Simulation summary

With HSE06 on r2SCAN geometries, we obtain for a Zn atom (bonded to 4 O; 2.63 Å from the defect) at interstitial H (charge +1; as a hydroxyl; nearest metals Zn at 2.5 Å, Zn at 2.6 Å, Zn at 2.6 Å, Zn at 2.7 Å and Zn at 2.9 Å) in a-InZnO (In:Zn = 1:2) (remark: such values missed their lab check; a learned potential made the glass) an electric quadrupole interaction constant C_Q(⁶⁷Zn) of 22.9 MHz.
With r²SCAN, we obtain for a Zn atom (bonded to 5 O at 2.00 to 2.25 Å) in amorphous In-Ga-Zn oxide (In:Ga:Zn = 2:1:3) (defect-free, quenched sample 6) (remark: such values missed their lab check; a learned potential made the glass) an electric quadrupole interaction constant C_Q(⁶⁷Zn) of 18.3 MHz and an asymmetry parameter η of the electric field gradient tensor of 0.48.
With r²SCAN, we obtain for a Zn atom (bonded to 4 O at 1.92 to 2.10 Å) in amorphous In-Ga-Zn oxide (In:Ga:Zn = 5:1:6) (defect-free, quenched sample 5) (remark: such values missed their lab check; a learned potential made the glass) an electric quadrupole interaction constant C_Q(⁶⁷Zn) of -24.7 MHz and an asymmetry parameter η of the electric field gradient tensor of 0.54.
With HSE06 on r2SCAN geometries, we obtain for a Zn atom (bonded to 4 O at 1.90 to 2.14 Å) in a-GaZnO (Ga:Zn = 1:1) (undefected host, quenched structure no. 7) (remark: such values missed their lab check; a learned potential made the glass) an electric quadrupole interaction constant C_Q(⁶⁷Zn) of -32.8 MHz.
With HSE06 on r2SCAN geometries, we obtain for a Zn atom (bonded to 4 O at 1.92 to 2.05 Å) in a-InZnO (In:Zn = 1:3) (undefected host, quenched structure no. 6) (remark: such values missed their lab check; a learned potential made the glass) an electric quadrupole interaction constant C_Q(⁶⁷Zn) of -18.1 MHz.
With r²SCAN, we obtain for a Zn atom (bonded to 4 O; 3.66 Å from the defect) at an O vacancy (charge +2; the missing O was bonded to 2 In and 2 Zn; nearest metals In at 2.4 Å, In at 2.5 Å, Zn at 2.6 Å, Zn at 2.6 Å and Zn at 3.4 Å) in a-InZnO (In:Zn = 1:5) (remark: such values missed their lab check; a learned potential made the glass) an electric quadrupole interaction constant C_Q(⁶⁷Zn) of 14.4 MHz and an asymmetry parameter η of the electric field gradient tensor of 0.19.
With HSE06 on r2SCAN geometries, we obtain for a Zn atom (bonded to 4 O; 3.83 Å from the defect) at an O vacancy holding one H (charge -1; as H on metal; the missing O was bonded to 4 Zn; nearest metals Zn at 1.9 Å, Zn at 2.0 Å, Zn at 2.1 Å, Zn at 2.2 Å and Zn at 3.4 Å) in a-GaZnO (Ga:Zn = 1:5) (remark: such values missed their lab check; a learned potential made the glass; it may ionize in a larger cell; metals trap two of the electrons, and in HSE06 such forms are almost never as stable as charge +1) an electric quadrupole interaction constant C_Q(⁶⁷Zn) of 11.7 MHz.
Calculations on a Zn atom (bonded to 4 O; 3.41 Å from the defect) at an O vacancy (charge +2; the missing O was bonded to 2 In and 1 Ga; nearest metals Ga at 2.1 Å, In at 2.2 Å, In at 2.3 Å, In at 3.1 Å and Zn at 3.4 Å) in amorphous mixed oxide of indium, gallium and zinc in the atomic proportions 3:1:1 with r²SCAN (remark: such values missed their lab check; a learned potential made the glass) yield an electric quadrupole interaction constant C_Q(⁶⁷Zn) of 34.9 MHz and an asymmetry parameter η of the electric field gradient tensor of 0.04.
With LAK on r2SCAN geometries, we obtain for a Zn atom (bonded to 4 O; 3.04 Å from the defect) at interstitial H (charge +1; as a hydroxyl; nearest metals Ga at 2.5 Å, Zn at 2.6 Å, In at 3.0 Å, Zn at 3.0 Å and Zn at 3.1 Å) in amorphous mixed oxide of indium, gallium and zinc in the atomic proportions 1:3:6 (remark: such values missed their lab check; a learned potential made the glass) an electric quadrupole interaction constant C_Q(⁶⁷Zn) of -24.3 MHz.
With HSE06 on r2SCAN geometries, we obtain for a Zn atom (neighbours O at 1.85, 1.97 and 2.10 Å; H at 1.67 Å; nearest metal In at 3.03 Å; 1.67 Å from the defect) at an O vacancy holding one H (charge +1; as H on metal; the missing O was bonded to 2 In and 2 Zn; nearest metals Zn at 1.7 Å, In at 2.2 Å, In at 2.5 Å, Zn at 2.7 Å and Ga at 3.2 Å) in amorphous mixed oxide of indium, gallium and zinc in the atomic proportions 1:1:2 (remark: such values missed their lab check; a learned potential made the glass) an electric quadrupole interaction constant C_Q(⁶⁷Zn) of -25.9 MHz and an asymmetry parameter η of the electric field gradient tensor of 0.84.
With HSE06 on r2SCAN geometries, we obtain for a Zn atom (bonded to 3 O and 1 H; to 4 O without the defect; 1.94 Å from the defect) at an O vacancy holding one H (charge +1; as H on metal; the missing O was bonded to 1 Ga and 3 Zn; nearest metals Ga at 1.8 Å, Zn at 2.0 Å, Zn at 2.3 Å, Zn at 3.1 Å and Ga at 3.4 Å) in a-GaZnO (Ga:Zn = 1:2) (remark: such values missed their lab check; a learned potential made the glass; includes a lasting rearrangement of the glass) an electric quadrupole interaction constant C_Q(⁶⁷Zn) of 38.4 MHz.
Calculations on a Zn atom (with a share of the trapped electrons; neighbours O at 1.95, 2.00 and 2.15 Å; nearest metal In at 2.72 Å; 1.75 Å from the defect) at an O vacancy (charge 0; the missing O was bonded to 2 In and 2 Zn; nearest metals In at 1.5 Å, Zn at 1.8 Å, Zn at 2.2 Å, Ga at 3.0 Å and In at 3.1 Å) in amorphous mixed oxide of indium, gallium and zinc in the atomic proportions 1:1:4 with r²SCAN (remark: such values missed their lab check; a learned potential made the glass) yield an electric quadrupole interaction constant C_Q(⁶⁷Zn) of 17.6 MHz and an asymmetry parameter η of the electric field gradient tensor of 0.09.